| compound | space group | system | theory | remark | result |
|---|---|---|---|---|---|
| Pb4AgO4Cl | P4/n | two-dimensional structure, 1 layer | rev-vdW-DF2 | - | electron affinity χ 2.95 eV |
| GeSc2Te4 | I-4m2 | - | LDA | - | volume per atom 27.4 A^3/atom |
| Sn3SeTe2 | P-3m1 | (11-20) surface, 4.5 Å film | PBEsol | doubtful: it includes the strain energy of another functional's geometry | specific surface energy 0.32 J m-2 |
| Si3C | Imm2 | - | PBEsol | - | lattice constant a 3.355 Å; b lattice parameter 11.53 Å; unit-cell edge length c 6.087 Å |
| MnSi2 | I4/mcm | (101) surface, 5.4 Å film | r2SCAN | doubtful: it includes the strain energy of another functional's geometry | specific surface energy 1.74 J m-2 |
| Pt5Ca | P6/mmm | - | r2SCAN | - | ΔEf -0.59 eV atom⁻¹ |
| TiNbO4 | I-4m2 | - | PBE | - | magnetic moment 0.11 μ_B/atom |
| MnP-type PdGe | Pnma | - | PBE | doubtful: it includes the strain energy of another functional's geometry | ΔEf -0.43 eV atom⁻¹ |
| Al5As4Sb | I-4m2 | (100) surface, 4.1 Å film | PBEsol | - | ionization potential (IP) 5.08 eV |
| HfTiO4 | Pmc21 | neutral O interstitial, 24-atom cell, from the pure elements | LDA | doubtful: it includes the strain energy of another functional's geometry | formation energy E_f 0.22 eV |
| Sb2STe2 | R3m | - | LDA | - | mh* (harmonic average over directions) 0.250 mₑ |
| (111)-oriented L12 Zn3Nb surface | Pm-3m | 6.8 Å film | PBE | - | mean distance to the closest neighbouring atom 2.714 Å; geometric slab thickness excluding atomic radii 4.614 Å; minimum nearest-neighbour distance 2.706 Å |